When a Cl atom (bonded to Zr, and to Ga of the surface; one of 2 alike) of intact adsorbed ZrCl4 on bare GaAs(110) (coverage 0.74 per nm²) is calculated with r2SCAN+rVV10, the bond length Cl-Zr is 2.56 Å, the bond length Cl-Ga (to the surface) is 2.45 Å and the height above the adsorbate-free surface's top heavy atom is 1.7 Å.